We ran at 0 K, r²SCAN on RbNaGe2I6 [No. 1] and found that its largest clamped Pockels coefficient r is 37.05 pm/V, its clamped n³r over the permittivity along the field in the best direction is 34.00 pm/V and its largest clamped n³r is 396.5 pm/V.
We ran r²SCAN+rVV10 on Cs4ZnGe3Cl12 [R3m] and found that its energy above competing phases is 18 meV/atom.